Computed values

indium gallium oxide (amorphous, 1 In per 2 Ga), Ga atom (neighbours O at 1.79, 1.81, 1.85 and 1.86 Å; nearest metal Ga at 3.16 Å; 2.74 Å from the defect) at an O vacancy holding one H (charge 0; as H on metal; the missing O was bonded to 3 Ga; nearest metals Ga at 1.6 Å, Ga at 2.2 Å, Ga at 2.6 Å, Ga at 2.8 Å and Ga at 3.1 Å); LAK on r2SCAN geometries (remark: not checked against measurements; a learned potential made the glass; the isotropic part lacks core polarization; this form is never the stable one in HSE06); ⁶⁹Ga Fermi-contact hyperfine constant: -25.4 MHz; smallest-magnitude principal value of the ⁶⁹Ga hyperfine tensor: -24.7 MHz; intermediate-magnitude principal value of the ⁶⁹Ga hyperfine tensor: -25.2 MHz; largest-magnitude ⁶⁹Ga A-tensor principal component: -26.5 MHz
monoclinic HfO2 (P21/c, no. 14), F(O)-La(Hf) complex, charge +1, spin 1/2, on the O site with 3 Hf at a mean 2.08 Å, about C1 symmetry, nucleus: Hf with 7 O at 2.02 to 2.46 Å, 2.04 Å from the atom with the most spin; DD-PBE0 on HSE06 geometries (remark: the isotropic part lacks core polarization); isotropic hyperfine coupling constant of ¹⁷⁷Hf: -22.0 MHz; ¹⁷⁷Hf anisotropic hyperfine parameter b (A∥ = a + 2b): -0.98 MHz
amorphous In-Ga-Zn oxide (In:Ga:Zn = 2:3:1), In atom (bonded to 6 O; 2.62 Å from the defect) at interstitial H (charge +1; as a hydroxyl; nearest metals Ga at 2.3 Å, Ga at 2.6 Å, In at 2.6 Å, In at 3.0 Å and Ga at 3.0 Å); r2SCAN meta-GGA (remark: not checked against measurements; a learned potential made the glass; without the cell's charged background, about 0.2 eV higher per unit of positive charge; with the core hole its sign may differ); initial-state In 1s binding energy relative to the average for indium in the defect-free film: 0.58 eV; initial-state contribution to the In 1s binding energy shift, referenced to the same atom with no defect present: 0.28 eV
MgO (Fm-3m), Ti on Mg's site next to interstitial H, charge -1, C3v symmetry, local vibrational mode: the highest of 2; RPBE at r2SCAN's lattice; harmonic vibrational frequency: 1973 cm^-1
α-quartz SiO2, Mg(Si)-Cu(i) complex, charge -1, atom: O with 1 Si at 1.58 Å, 1 Mg at 1.95 Å and 1 Cu at 1.98 Å, 2.0 Å from the defect; HSE06 ΔSCF on r2SCAN geometries (remark: such values missed their lab check); binding-energy shift of the O 1s photoemission peak from its position in the defect-free material: -2.54 eV
CH3C + O → CH2C + OH reaction with all species adsorbed on Ir(100); rev-vdW-DF2 (remark: this method missed its lab check); ΔE‡ from the separately adsorbed reactants: 0.92 eV
amorphous In-Ga oxide (In:Ga = 1:1), O atom (neighbours Ga at 1.88 Å (which has 4 O), In at 2.04 Å (4 O), In at 2.18 Å (5 O); 2.31 Å from the defect) at an O vacancy holding one H (charge +1; as H on metal; the missing O was bonded to 3 In and 1 Ga; nearest metals In at 2.0 Å, In at 2.1 Å, Ga at 2.4 Å, In at 2.6 Å and In at 3.8 Å); HSE06 on r2SCAN geometries (remark: such values missed their lab check; a learned potential made the glass); C_Q (e²qQ/h) of ¹⁷O: 6.65 MHz; electric-field-gradient (EFG) asymmetry η: 0.11
Sn–O bond cleavage in Sn(OH)3-OSn(OH)3 (a cluster model of SnO2) by HF together with H3O⁺ in aqueous solution, 3 further explicit waters, etchant at 1 mol/L, its parts already together, an alternative to the lowest path found, a path on which the metal first binds the new group; ωB97M-V/C-PCM//B3LYP-D4 (remark: this method missed its lab check; the metal has fewer neighbors than in many solids, so may react far more easily than its film; the metal may hold too few waters; ωB97M-V's barriers on metals are below measured ones; forms with a further bridge, which can be much lower, were left out); Gibbs energy of activation at 25 °C taken as the largest increase from the reactants or any preceding minimum: 46.1 kJ mol⁻¹
gas-phase dissociative electron attachment e⁻ + GaMe2Ph → GaMe2⁻ + Ph; CCSD(T)//ωB97X-D3(BJ) (remark: not checked against measurements); thermochemical onset at 0 K: 2.80 eV
CH3CH2I(ads) → C2H5(ads) + I(ads) on Me-amd-precovered (3.1 nm⁻²) Ru(0001), 1.59 nm² cell, Me-amd: N,N'-dimethylacetamidinate; optB88-vdW//rev-vdW-DF2 (remark: the same calculation in rev-vdW-DF2 missed its lab check on clean surfaces' barriers; any barrier to entering the layer is left out); apparent activation energy relative to the gas-phase reactant: -0.30 eV
Al(C2H5)3* on Al/Ni-terminated NiAl(110) bearing 2.4 pre-adsorbed 1-dimethylamino-2-propoxide (dmap) ligands per nm², 1.64 nm² cell, dmap: 1-dimethylamino-2-propoxide; optB88-vdW//rev-vdW-DF2 (remark: the same calculation in rev-vdW-DF2 missed its lab check on clean surfaces; it may split as it lands; the layer has a lower arrangement that the search missed); adsorbate binding energy (negative = attractive): -0.78 eV
Ga2O3 (amorphous), Ga atom (bonded to 4 O; 3.92 Å from the defect) at an O vacancy (charge 0; the missing O was bonded to 3 Ga; nearest metals Ga at 1.4 Å, Ga at 1.5 Å, Ga at 2.8 Å, Ga at 3.2 Å and Ga at 3.3 Å); LAK on r2SCAN geometries (remark: such values missed their lab check; a learned potential made the glass); ⁷¹Ga QCC (C_Q): 15.2 MHz